Simulation summary

Compound; Symmetry; Theory; Mean separation ⟨d⟩ between tantalum and its 3 closest neighbors [angstrom]
Ta4CN; P21/m; r²SCAN; 2.179